Calculated properties

Formula  Symmetry  System  Theory  Result
Al5P3As2  C2, no. 5  -  r²SCAN  enthalpy of formation -0.70 eV per atom
CoPt3  R-3m, no. 166  (11-20)-oriented surface, 8.2 Å thick layer  r²SCAN  total magnetic moment per atom 0.87 Bohr magnetons per atom
RbIO2F2 (rubidium difluoroiodate)  Pca2_1, no. 29  -  r²SCAN  mean atomic volume 18.9 Å3/atom
Ni3Si4  C2/m, no. 12  (001)-oriented surface, 17.9 Å thick layer  HSE  computed band gap 0.00 eV